First-principles data

Calculations on an O atom (neighbours Ga at 2.00 Å (which has 5 O), In at 2.09 Å (5 O), In at 2.14 Å (6 O), In at 2.18 Å (5 O)) in amorphous In-Ga mixed oxide with a molar In-to-Ga ratio of 3:1 (melt-quench model no. 1, without defects, 1 eV smearing, energy calibration from the experimental ZnO peak position) with r²SCAN with a full core hole (remark: such values missed their lab check; a learned potential made the glass) yield an O K-edge onset energy (σ = 0.25 Mb) of 531.80 eV, a center of gravity of the O K-edge absorption from 528 to 548 eV of 538.77 eV, a photon energy of the 1st of 3 absorption maxima at the oxygen K edge of 533.4 eV, an O K-edge XAS peak position (peak 2 of 3) of 537.9 eV and an O K-edge XAS peak energy E_peak (3rd of 3) of 541.0 eV.

With harmonic transition-state theory on r²SCAN+rVV10//rev-vdW-DF2, we obtain for Pt–acac bond cleavage in Pt(acac)2 adsorbed on Pt(111) yielding surface-bound Pt(acac) and acac fragments (acac: acetylacetonate) (remark: the same calculation in rev-vdW-DF2 missed its lab check on barriers; DFT didn't follow the whole path; the saddle is mainly another motion than the bond's breaking) a decadic logarithm of the forward rate coefficient in s⁻¹ at 200 °C of 3.9, a decadic logarithm of the forward rate coefficient in s⁻¹ at 300 °C of 5.8, a decadic logarithm of the forward rate coefficient in s⁻¹ at 400 °C of 7.2, a log10 of the reverse rate constant in s⁻¹ at 300 °C, per site at unit coverages of 8.6 and a log10 of the reactive sticking probability at 300 °C of 0.0.

With r²SCAN with a full core hole, we obtain for an O atom (neighbours In at 2.10 Å (which has 5 O), In at 2.10 Å (5 O), In at 2.10 Å (5 O); 3.16 Å from the defect) at an O vacancy (charge +2; the missing O was bonded to 3 In; nearest metals In at 2.1 Å, In at 2.1 Å, In at 2.3 Å, In at 3.5 Å and In at 3.6 Å) in glassy In2O3 (convolved with a 1 eV broadening function, energies calibrated on the observed peak of ZnO) (remark: such values missed their lab check; a learned potential made the glass; includes a lasting rearrangement of the glass) an O K-edge onset energy (σ = 0.25 Mb) of 531.27 eV, a center of gravity of the O K-edge absorption from 528 to 548 eV of 538.07 eV, a photon energy of the 1st of 2 absorption maxima at the oxygen K edge of 532.8 eV and an O K-edge XAS peak position (peak 2 of 2) of 537.0 eV.

Calculations on the reaction Rh(acac)3* → Rh(CH3C(O)CHC(CH2)O)(acac)2* + H* on Rh(111) precovered with 15.9 Si per nm² (1.57 nm² cell, acac: acetylacetonate) with harmonic transition-state theory on rev-vdW-DF2 (remark: this method missed its lab check on clean surfaces' barriers) yield a decadic logarithm of the forward rate coefficient in s⁻¹ at 200 °C of -4.1, a decadic logarithm of the forward rate coefficient in s⁻¹ at 300 °C of -1.4, a decadic logarithm of the forward rate coefficient in s⁻¹ at 400 °C of 0.5, a log10 of the reverse rate constant in s⁻¹ at 300 °C, per site at unit coverages of -11.3 and a log10 of the reactive sticking probability at 300 °C of -15.0.

With r²SCAN ΔSCF on r²SCAN+rVV10 geometries, we obtain for a surface Ta atom (bonded to 5 N, and to N of the adsorbate; 0.6 Å below the adsorbate-free surface's top heavy atom; one of 2 alike) beside intact adsorbed SiMe2(NMe2)2 on clean cubic TaN(100) in a distorted geometry (surface coverage 0.65 nm⁻²) (remark: its lab check passed, but had no case like this; the thin slab distorts; the surface is metastable, as it has a lower form; partly dissociated, with a bond stretched by over 18%; the slab is probably too thin, so it may be 0.4 eV off) a binding energy offset of the tantalum 4f7/2 photoemission peak from the substrate's own peak of -0.17 eV, an initial-state part of BE(Ta 4f7/2) − BE(substrate Ta 4f7/2) of -0.29 eV and a Ta 4f7/2 XPS shift due to final-state effects, measured from the substrate's own peak of 0.12 eV.

Calculations on interstitial As in alpha-Al2O3 (space group R-3c) with HSE06 hybrid DFT yield a shortest As–O bond length, q = +3 of 1.75 Å, a shortest As–O bond length, q = +1 of 1.89 Å and a shortest As–O bond length, q = -1 of 1.79 Å.

Calculations on the reaction Si-N + H2O → Si-OH + H-N of one molecule with one Si-N bond in hydrogenated amorphous silicon carbonitride (a-SiCN:H, 39 at.% H, Si36N22C28H54 cell) (at one 1.77 Å bond picked for a low transition state, with the attacked Si bonded to 2 N and 2 C, and the leaving N to 1 H and 2 Si at angles of 116° and 118° to the bond, in the product) with r²SCAN+rVV10 (remark: the glass is a bond-switching model) yield a net atomic charge on the attacked Si (Bader) of 2.96 e, a Bader effective charge of the departing N atom of -1.65 e, a Bader charge of the molecule-derived O of -1.47 e and an atoms-in-molecules (AIM) net charge of the transferred hydrogen of 0.45 e.

Calculations on interstitial H in a stack of amorphous HfO2 between TaN(001) electrodes (2.1 Å from the electrode's outer plane at interface 1, 8.0×10¹³ per cm²) with LAK (remark: one site in one model; another form of the defect shifts it differently; only its sign was checked against measurements) yield an electron barrier shift (positive for an increase in effective work function) of 0.11 eV.

Calculations on W incorporated on the Zr sublattice (W_Zr) in ZrB2 (space group P6/mmm) (chemical potentials bounded by the elemental phases or spontaneous vacancy formation, competing compounds not considered) with RPBE on r²SCAN geometries (remark: not checked against measurements; may not be converged with the cell's size) yield a solution energy of W under Zr-rich conditions, relative to bulk W of 2.64 eV and a solution energy of W under B-rich conditions, relative to bulk W of -0.34 eV.

Calculations on Pt incorporated on the Si sublattice (Pt_Si) in low quartz (SiO2) (charge +1, spin 1/2, about C2 symmetry, nucleus: Pt with 4 O at 1.83 to 1.89 Å, part of the defect and with the most spin) with DD-PBE0 on HSE06 geometries (remark: the ground state is unsure) yield a Voronoi spin population of the atom of 0.404 electrons.

Calculations on substitutional V on the Al site at the 1/2⟨110⟩ edge dislocation in Al (space group Fm-3m) (dislocation with b = 1/2⟨110⟩ lying along ⟨112⟩ in the (111) slip plane, defect–image distance 9.8 Å along the line) with RPBE on PBEsol geometries (remark: the same calculation in r2SCAN missed its lab check; only the best place tried, as it's hardly bound or is repelled) yield a binding energy to the dislocation (positive = attractive) of 0.00 eV.

With rev-vdW-DF2 with HSE06 band edges, we obtain for the Cl interstitial (Cl_i) in γ-InSe (each chemical potential set to the energy per atom of the pure element) (remark: a lower state may be missing; not converged with the cell's size; not checked against measurements) a defect formation energy with E_F halfway between the VBM and CBM of -1.02 eV and a thermodynamically stable charge state at E_F = E_VBM + E_g/2 of 1 e.

Calculations on the reaction 3 Rh(acac)(CO)2(g) + 4/3 Si3H8(g) → Rh3Si4(s) + 3 CH3CCH(g) + 3 CH2CO(g) + 6 CO(g) + 23/6 H2(g) + 3 H2O(g) (acac: acetylacetonate) with rev-vdW-DF2 (remark: this method missed its lab check, putting depositions too far uphill) yield a reaction energy (electronic) of 7.55 eV, a ΔG at 200 °C with each gas at 1 bar of -3.16 eV, a ΔG at 300 °C with each gas at 1 bar of -5.19 eV and a ΔG at 400 °C with each gas at 1 bar of -7.20 eV.

Calculations on glide on (001) with slip vector 1/2[110] in Pb (space group Fm-3m) with RPBE on r²SCAN geometries (remark: not checked against measurements) yield an unstable stacking energy, atoms relaxed only perpendicular to the fault plane of 158 mJ/m².

With HSE06 on r²SCAN geometries, we obtain for an O atom (bonded to 1 In and 3 Zn; 2.69 Å from the defect) at an O vacancy holding two H (charge +2; as one H on metal and a hydroxyl; the missing O was bonded to 1 In, 1 Ga and 2 Zn; nearest metals Ga at 1.8 Å, In at 2.1 Å, Zn at 2.4 Å, Zn at 2.5 Å and In at 3.5 Å) in melt-quenched amorphous InGaZnO4 (quench rate 270 K/ps) (remark: such values missed their lab check; a learned potential made the glass) a ¹⁷O QCC (C_Q) of 1.50 MHz.

With RPBE//rev-vdW-DF2, we obtain for BBr_ads on tungsten (110) (remark: the same calculation in rev-vdW-DF2 missed its lab check) a formation energy w.r.t. BH3(g) + HBr(g) + H2(g) of -2.21 eV.